First-principles data

At the transition-state theory on r2SCAN+rVV10 level, the reaction Ru(EtCp)(NC4H4) → C11H12NRu* + H* (by C-H scission, on the surface's metal atoms; Ru(EtCp)(NC4H4) = (ethylcyclopentadienyl)(pyrrolyl)ruthenium) at a full inhibitor layer of acetic acid (bound by AcOH → C2H3O2* + ½ H2; 5.6 per nm²) on bare TiN(100) (1.78 nm² cell, gas at 10 Pa) (remark: not checked against measurements; from a constrained structure, not a true saddle; its electronic state is in doubt; with estimated vibrations) shows an Arrhenius activation energy of the surface reaction starting from the adsorbed state at 250 °C of 4.23 eV, a log10 of the prefactor of the reaction from the adsorbed state in s⁻¹ at 250 °C of 13.1, a log10 of the rate constant from the adsorbed state in s⁻¹ at 250 °C of -27.6 and a log10 of the reactive sticking coefficient at 250 °C of -40.8.
According to transition-state theory on optB88-vdW//r2SCAN+rVV10, the reaction WF6 → WF5* + F* at a full inhibitor layer of acetic acid (bound by AcOH → C2H3O2* + ½ H2; 7.4 per nm²) on clean (110) surface of tungsten (1.48 nm² cell, gas at 10 Pa) (remark: not checked against measurements; from a constrained structure, not a true saddle; the adsorbed precursor is ionized, so this holds only at about one per cell; the inhibitors move aside, over an unknown barrier; the top may be a constrained point on the way into the layer; with estimated vibrations) has an Arrhenius activation energy of the surface reaction starting from the adsorbed state at 400 °C of 3.09 eV, a log10 of the rate constant from the adsorbed state in s⁻¹ at 400 °C of -11.8 and a log10 of the forward rate per site in s⁻¹ at 400 °C, ignoring the reverse reaction of -16.5.
At the transition-state theory on HSE06-D3(BJ)//r2SCAN+rVV10 level, the reaction N-H* + HfCl4 → N-HfCl3* + HCl at a full inhibitor layer of pinacolborane (bound by HBpin + H* → BC6H12O2* + H2; 1.7 per nm²) on a-Si3N4 with an areal density of 4.3 per nm² for NH2 and 4.3 per nm² for NH (1.16 nm² cell, gas at 10 Pa) (remark: not checked against measurements; an unconfirmed saddle; its edge-sharing tetrahedra may be unusually reactive; one patch of a glass that a learned potential made; the slab has a lower form; with estimated vibrations) shows an Arrhenius activation energy of the surface reaction starting from the adsorbed state at 250 °C of 1.25 eV, a log10 of the rate constant from the adsorbed state in s⁻¹ at 250 °C of 1.0, a log10(k_−1/s⁻¹) for the reverse step at 250 °C of 10.1 and a log10 of the reactive sticking coefficient at 250 °C of -0.1.
At the transition-state theory on rev-vdW-DF2//r2SCAN+rVV10 level, the reaction CoCp(CO)2 → Co(C5H5)(CO)* + CO (CoCp(CO)2 = dicarbonyl(cyclopentadienyl)cobalt) on a-HfO2 slab with 6.7 surface OH per nm² (1.19 nm² cell, gas at 10 Pa) (remark: this method missed its lab check on sticking probabilities; a higher saddle may lie on the way; one patch of a glass that a learned potential made; other bonds change too; the saddle may be that of another motion) shows an Arrhenius activation energy of the surface reaction starting from the adsorbed state at 250 °C of 1.66 eV, a log10 of the rate constant from the adsorbed state in s⁻¹ at 250 °C of -2.9, a log10(k_−1/s⁻¹) for the reverse step at 250 °C of 8.0 and a log10 of the reactive sticking coefficient at 250 °C of -14.2.
According to transition-state theory on rev-vdW-DF2//r2SCAN+rVV10, the reaction MoCl5 → MoCl4* + Cl* at a full inhibitor layer of (dimethylamino)trimethylsilane (bound by SiMe3(NMe2) → SiC5H14N* + ½ H2; 0.9 per nm²) on bare (010) surface plane of NiSi (Pnma indexing, shortest cell edge along b) (1.13 nm² cell, gas at 10 Pa) (remark: not checked against measurements; an unconfirmed saddle; the slab has a lower form; with estimated vibrations) has an Arrhenius activation energy of the surface reaction starting from the adsorbed state at 400 °C of 0.26 eV, a log10 of the rate constant from the adsorbed state in s⁻¹ at 400 °C of 11.2 and a log10 of the forward rate per site in s⁻¹ at 400 °C, ignoring the reverse reaction of 4.1.
At the transition-state theory on rev-vdW-DF2//r2SCAN+rVV10 level, the reaction [C4H9S]* + TiBr4 → Br* + [C4H9S]TiBr3 at a full inhibitor layer of butanethiol (bound by BuSH → C4H9S* + ½ H2; 6.1 per nm²), less one molecule per cell, on clean (111) surface of copper (1.48 nm² cell, gas at 10 Pa) (remark: not checked against measurements; from a constrained structure, not a true saddle; the top may be a constrained point on the way into the layer; with estimated vibrations) shows an Arrhenius activation energy of the surface reaction starting from the adsorbed state at 400 °C of 1.39 eV, a log10 of the rate constant from the adsorbed state in s⁻¹ at 400 °C of 2.7 and a log10 of the reactive sticking coefficient at 400 °C of -9.8.
According to transition-state theory on r2SCAN+rVV10, the reaction Hf(NMe2)4 → C8H23HfN4* + H* (by C-H scission, on the surface's metal atoms; Hf(NMe2)4 = tetrakis(dimethylamido)hafnium) at a full inhibitor layer of ethanol (bound by EtOH → C2H5O* + ½ H2; 7.8 per nm²), less one molecule per cell, on bare TaN(100) (cubic, distorted) (1.54 nm² cell, gas at 10 Pa) (remark: not checked against measurements; its electronic state is in doubt; the ideal slab's distortion is peculiar to this cell; with estimated vibrations) has an Arrhenius activation energy of the surface reaction starting from the adsorbed state at 250 °C of 2.34 eV, a log10 of the prefactor of the reaction from the adsorbed state in s⁻¹ at 250 °C of 6.6 and a log10 of the rate constant from the adsorbed state in s⁻¹ at 250 °C of -15.9.
At the transition-state theory on rev-vdW-DF2//r2SCAN+rVV10 level, the reaction O-H* + Hf(NMe2)4 → O-Hf(NMe2)3* + HNMe2 (Hf(NMe2)4 = tetrakis(dimethylamido)hafnium) at a full inhibitor layer of aniline (bound by aniline + OH* → C6H6N* + H2O; 4.9 per nm²) on hydroxylated wurtzite ZnO(0001), with 5.6 bridging OH per nm² (1.44 nm² cell, gas at 10 Pa) (remark: not checked against measurements; from a constrained structure, not a true saddle; the polar slab has an unscreened field; with estimated vibrations) shows an Arrhenius activation energy of the surface reaction starting from the adsorbed state at 250 °C of 6.82 eV, a log10 of the rate constant from the adsorbed state in s⁻¹ at 250 °C of -58.1 and a log10 of the reactive sticking coefficient at 250 °C of -72.6.
At the transition-state theory on rev-vdW-DF2//r2SCAN+rVV10 level, the reaction Co(CO)3(NO) → Co(CO)2(NO)* + CO* on bare Ru(0001) (1.01 nm² cell, gas at 10 Pa) (remark: this method missed its lab check on sticking probabilities; the saddle may be that of another motion) shows an Arrhenius activation energy of the surface reaction starting from the adsorbed state at 250 °C of 0.19 eV, a log10 of the rate constant from the adsorbed state in s⁻¹ at 250 °C of 11.6, a log10(k_−1/s⁻¹) for the reverse step at 250 °C of 9.6 and a log10 of the forward rate per site in s⁻¹ at 250 °C, ignoring the reverse reaction of 4.2.
According to transition-state theory on rev-vdW-DF2//r2SCAN+rVV10, the reaction [C8H17O3P]H* + HfCl4 → [C8H17O3P]HfCl3* + HCl at a full inhibitor layer of octylphosphonic acid (bound by OctPO3H2 + OH* → PC8H18O3* + H2O; 4.1 per nm²), less one molecule per cell, on a-SiO2 slab with 4.1 surface OH per nm² (1.45 nm² cell, gas at 10 Pa) (remark: not checked against measurements; a higher saddle may lie on the way; from a constrained structure, not a true saddle; one patch of a glass that a learned potential made; the products lie above the transition state; the reference layer relaxed to a lower form; the slab has a lower form; with estimated vibrations) has an Arrhenius activation energy of the surface reaction starting from the adsorbed state at 250 °C of 0.37 eV, a log10 of the rate constant from the adsorbed state in s⁻¹ at 250 °C of 8.8 and a log10 of the reactive sticking coefficient at 250 °C of -3.4.
According to transition-state theory on optB88-vdW//r2SCAN+rVV10, the reaction Mo(CO)6 → Mo(CO)5* + CO* at a full inhibitor layer of N,N-dimethylaniline (bound by PhNMe2 → C8H10N* + ½ H2; 2.0 per nm²) on clean (110) surface of molybdenum (1.54 nm² cell, gas at 10 Pa) (remark: not checked against measurements; from a constrained structure, not a true saddle; with estimated vibrations) has an Arrhenius activation energy of the surface reaction starting from the adsorbed state at 250 °C of 0.52 eV, a log10 of the rate constant from the adsorbed state in s⁻¹ at 250 °C of 4.0 and a log10 of the reactive sticking coefficient at 250 °C of -6.7.
According to transition-state theory on optB88-vdW//r2SCAN+rVV10, the reaction MoOF3* + H2 → MoHOF2* + HF on wurtzite CoO(0001) with 5.7 bridging OH per nm² (a model of cobalt's native oxide), carrying the product of MoOF4 → MoOF3* + F* (1.40 nm² cell, gas at 10 Pa) (remark: not checked against measurements; a lower path may exist; a spin crossing wasn't calculated; the precursor's own reaction is doubtful; the products lie above the transition state; the saddle covers only part of the step; this method nearly closes the oxide's gap) has an Arrhenius activation energy of the surface reaction starting from the adsorbed state at 250 °C of 1.05 eV, a log10 of the rate constant from the adsorbed state in s⁻¹ at 250 °C of 1.7 and a log10 of the reactive sticking coefficient at 250 °C of -15.3.
At the transition-state theory on rev-vdW-DF2//r2SCAN+rVV10 level, the reaction MoH2(PhEt)* + H2 → MoH3(PhEt·H)* on Si(100)-(2×1), with one H on each dimer atom, carrying the product of Mo(PhEt)2 → Mo(PhEt)* + PhEt (with further changes of bonds) (1.18 nm² cell, gas at 10 Pa) (remark: not checked against measurements; a lower path may exist; the precursor's own reaction is doubtful) shows an Arrhenius activation energy of the surface reaction starting from the adsorbed state at 250 °C of 1.50 eV, a log10 of the rate constant from the adsorbed state in s⁻¹ at 250 °C of -3.9, a log10(k_−1/s⁻¹) for the reverse step at 250 °C of 3.9 and a log10 of the forward rate per site in s⁻¹ at 250 °C, ignoring the reverse reaction of -12.2.
At the transition-state theory on r2SCAN+rVV10 level, the reaction MoCl5 → MoCl4* + Cl* at a full inhibitor layer of acetic acid (bound by AcOH + OH* → C2H3O2* + H2O; 4.1 per nm²) on a-MoO3 with 4.1 OH/nm² (Mo native oxide model) (1.46 nm² cell, gas at 10 Pa) (remark: not checked against measurements; a structure isn't fully relaxed; from a constrained structure, not a true saddle; may be too low, as electrons probably enter the slab's coarsely sampled conduction band; one patch of a glass that a learned potential made; the reference layer relaxed to a lower form; the top may be a constrained point on the way into the layer; with estimated vibrations) shows an Arrhenius activation energy of the surface reaction starting from the adsorbed state at 400 °C of 0.47 eV, a log10 of the prefactor of the reaction from the adsorbed state in s⁻¹ at 400 °C of 13.2, a log10 of the rate constant from the adsorbed state in s⁻¹ at 400 °C of 9.7 and a log10 of the forward rate per site in s⁻¹ at 400 °C, ignoring the reverse reaction of 3.3.
At the transition-state theory on r2SCAN+rVV10 level, the reaction RuEt(CO)2* + H2 → RuH(CO)2* + C2H6 on hydroxylated monoclinic ZrO2(-111), with 4.5 bridging OH per nm², carrying the product of O-H* + RuCpEt(CO)2 → O-RuEt(CO)2* + CpH (1.33 nm² cell, gas at 10 Pa) (remark: not checked against measurements; a higher saddle may lie on the way; the reference surface relaxed to a lower form) shows an Arrhenius activation energy of the surface reaction starting from the adsorbed state at 250 °C of 0.57 eV, a log10 of the prefactor of the reaction from the adsorbed state in s⁻¹ at 250 °C of 9.7, a log10 of the rate constant from the adsorbed state in s⁻¹ at 250 °C of 4.2, a log10(k_−1/s⁻¹) for the reverse step at 250 °C of -0.5 and a log10 of the reactive sticking coefficient at 250 °C of -8.5.
At the transition-state theory on rev-vdW-DF2//r2SCAN+rVV10 level, the reaction MoOF3* + H2 → MoHOF2* + HF on Cu2O(100) with 5.6 bridging OH per nm² (a model of copper's native oxide), carrying the product of O-H* + MoOF4 → O-MoOF3* + HF (1.43 nm² cell, gas at 10 Pa) (remark: not checked against measurements; the precursor's own reaction is doubtful) shows an Arrhenius activation energy of the surface reaction starting from the adsorbed state at 250 °C of 1.07 eV, a log10 of the rate constant from the adsorbed state in s⁻¹ at 250 °C of -0.2, a log10(k_−1/s⁻¹) for the reverse step at 250 °C of 11.6, an E_A (Arrhenius) for volatile product desorption at 250 °C of 0.38 eV, a log10 k_des (k_des in s⁻¹) for the gaseous product at 250 °C of 11.6 and a log10 of the reactive sticking coefficient at 250 °C of -13.3.
At the transition-state theory on optB88-vdW//r2SCAN+rVV10 level, the reaction Ru(acac)2(CO)2 → Ru(acac)(CO)2* + acac* (Ru(acac)2(CO)2 = bis(acetylacetonato)dicarbonylruthenium) on a-TiO2 slab with 4.1 surface OH per nm² (1.46 nm² cell, gas at 10 Pa) (remark: r2SCAN+rVV10 missed its lab check on sticking probabilities; a lower, reacted state exists; one patch of a glass that a learned potential made; the saddle may be that of another motion) shows an Arrhenius activation energy of the surface reaction starting from the adsorbed state at 250 °C of 0.62 eV, a log10 of the rate constant from the adsorbed state in s⁻¹ at 250 °C of 7.2, a log10(k_−1/s⁻¹) for the reverse step at 250 °C of 10.9 and a log10 of the forward rate per site in s⁻¹ at 250 °C, ignoring the reverse reaction of 3.7.
According to transition-state theory on r2SCAN+rVV10, the reaction Mo(PhEt)2 → Mo(PhEt)* + PhEt (Mo(PhEt)2 = bis(ethylbenzene)molybdenum) on (0001)-oriented 4H-SiC whose topmost Si atoms each carry one chemisorbed H (0.98 nm² cell, gas at 10 Pa) (remark: this method missed its lab check on sticking probabilities; a lower path may exist; crowded by its periodic images; on the hexagonally stacked one of this polytype's two terraces) has an Arrhenius activation energy of the surface reaction starting from the adsorbed state at 250 °C of 2.18 eV, a log10 of the prefactor of the reaction from the adsorbed state in s⁻¹ at 250 °C of 13.1 and a log10 of the rate constant from the adsorbed state in s⁻¹ at 250 °C of -8.0.
According to transition-state theory on ωB97M-V//r2SCAN+rVV10, the reaction O-H* + Ru(tmm)(CO)3 → O-Ru(CO)3(tmm·H)* (Ru(tmm)(CO)3 = tricarbonyl(trimethylenemethane)ruthenium) on Si0.5Ge0.5(100) surface with each dimer's Si bearing OH and its Ge bearing H, on alternate sides of the dimer row (1.22 nm² cell, gas at 10 Pa) (remark: r2SCAN+rVV10 missed its lab check on sticking probabilities; a lower path may exist; one random arrangement of the alloy; the saddle covers only part of the step; the saddle may be that of another motion) has an Arrhenius activation energy of the surface reaction starting from the adsorbed state at 250 °C of 1.16 eV, a log10 of the rate constant from the adsorbed state in s⁻¹ at 250 °C of 0.9, a log10(k_−1/s⁻¹) for the reverse step at 250 °C of 0.3 and a log10 of the forward rate per site in s⁻¹ at 250 °C, ignoring the reverse reaction of -7.7.
At the transition-state theory on r2SCAN+rVV10 level, the reaction Ru(acac)2* + H2 → RuH(acac)* + Hacac on amorphous Ta2O5 with 4.7 OH per nm², carrying the product of O-H* + Ru(acac)3 → O-Ru(acac)2* + Hacac (1.27 nm² cell, gas at 10 Pa) (remark: not checked against measurements; a higher saddle may lie on the way; an unconfirmed saddle; from a constrained structure, not a true saddle; one patch of a glass that a learned potential made; the slab has a lower form) shows an Arrhenius activation energy of the surface reaction starting from the adsorbed state at 250 °C of 1.35 eV, a log10 of the prefactor of the reaction from the adsorbed state in s⁻¹ at 250 °C of 12.6 and a log10 of the rate constant from the adsorbed state in s⁻¹ at 250 °C of -0.4.